rocksalt ZnO; HSEsol; calculated E_gap 2.58 eV [expt.: ZnO (P63mc): band gap = 3.44 eV (0 K, direct)]
ordered Sn0.5Ge0.5S0.25Se0.75 (Pm); GLLB-SC; hole effective mass (harmonic mean over directions) 0.280 m_0
PdSeS(100) slab (Pca21), thickness t = 11.5 Å; PBE (remark: doubtful: it includes the strain energy of another functional's geometry); surface energy per unit area 0.47 J/m²
ordered Sn0.75Ge0.25O2 (P2); r2SCAN; calculated max. energy gap near EF 1.993 eV; calculated E_gap (HOMO-LUMO) 1.993 eV
Li2BaSi(100) slab (Pmmn), thickness t = 4.7 Å; PW91; ionization energy 1.72 eV
ordered Ba0.5Sr0.5Zr0.5Ti0.5O3 (F-43m); LDA; ΔHf -3.58 eV per atom
thorite (ThSiO4), (110) surface, thickness t = 5.0 Å; HSE06; electron affinity (EA) 2.53 eV
CdZnSnO4 (Imma), neutral Cd-on-Zn antisite defect (Cd_{Zn}), 28 atoms/cell; PBEsol; calculated max. energy gap near EF 0.455 eV; calculated E_gap (HOMO-LUMO) 0.455 eV